DFT results

We ran DFT (r2SCAN) on an In atom (with a share of the trapped electrons; neighbours O at 2.14, 2.31, 2.38, 2.38 and 2.39 Å; nearest metal Ga at 2.66 Å; 1.99 Å from the defect) at an O vacancy (charge 0; the missing O was bonded to 1 In and 2 Ga; nearest metals Ga at 1.4 Å, In at 2.0 Å, Ga at 2.7 Å, Ga at 2.9 Å and Ga at 3.3 Å) in amorphous In-Ga oxide (In:Ga = 1:5) (remark: not checked against measurements; a learned potential made the glass; with the core hole its sign may differ) and found that its initial-state In 1s core-level shift (CLS) from the mean In binding energy in the defect-free film is 0.21 eV and its initial-state In 1s core-level binding energy shift relative to the same atom in the defect-free structure is 0.39 eV.